Computed values

Compound; System; Theory; Remark; Log10 of the uptake rate on Mo(110) over that on Si3N4 (150 °C); Log10 of the uptake rate on Mo(110) over that on Si3N4 (250 °C); Log10 of the uptake rate on Mo(110) over that on Si3N4 (350 °C)
uncovered Mo(110) vs. NH2/NH-terminated amorphous Si3N4 (4.3 and 4.3 per nm² respectively); "initial uptake of tricarbonyl(cycloheptatriene)molybdenum after the inhibitor ethanol (100 Pa; a full layer wherever it stays), precursor gas at 10 Pa"; transition-state theory on r²SCAN+rVV10 (no better than guessing on published processes); "this method missed its lab check on sticking probabilities; first steps on ideal surfaces, not a film's selectivity; one patch of a glass that a learned potential made; the slab has a lower form; this approach missed its lab check on selectivity; uptake on Mo(110) is rough; uptake on Si3N4 is rough"; -6.7; -5.8; -5.3